{"formula": "second transition state in the aqueous cleavage of the Hf-N bond of HfF3-NH2 (a cluster model of the oxidised surface of a nitride of Hf) by HF with H3O⁺", "case": "3 further explicit waters, etchant at 1 mol/L, its parts already together, a path on which the metal first binds the new group; at this point: Hf-N breaks and 2 H transfers", "xc": "ωB97M-V/SMD//B3LYP-D4", "Wiberg index of the scissile Hf–N bond to the leaving group": 0.12, "net atomic charge of the hafnium centre from intrinsic atomic orbitals [e]": 1.90, "IAO charge on the leaving N [e]": -0.84}